Simulation summary

The band of the rock of CH3 bonded to Si (the highest in wavenumber of 3 such; 3 modes per cell) at the reacting site before the step O-SiMe3* + SiH2(NEt2)2 → O-SiH2(NEt2)* + SiMe3(NEt2) (earlier: SiMe3(NMe2) binds at O-H and loses NMe2 as HNMe2) on hydroxylated α-cristobalite SiO2(101) (single silanols, 4.9 OH/nm²) (supercell cross-section 1.6 nm²) was studied in PBEsol (remark: not checked against measurements; rough, from few k-points), where its infrared intensity per cell, sum of the two in-plane polarizations equals 380 km/mol.